Computed values

Q: What does rVV10 give for Au2NbSe (space group R-3m) (remark: doubtful: it includes the strain energy of another functional's geometry)?
A: The energy of formation is 0.31 eV/atom.